Computed values

compound  space group  theory  DOS within ~0.4 eV of EF [states/eV per atom]
Hf4Zr2CO2  C2/m  LAK  0.616
Ga24Al8AsN27P4  P3m1  TM  0.043
NbMo3S4Se4  P-6m2  optB88-vdW  0.225
V6RhPt  Pm-3  HISS  0.628